Computed values

formula & space group & method & mixing enthalpy with respect to I4/mcm InGaS$_2$ and I4/mcm AgGaS$_2$ [meV/atom] \\
\hline
Ga$_2$AgInS$_4$ & No. 87 & PET-OMat-S (machine-learned potential) & 9.958 \\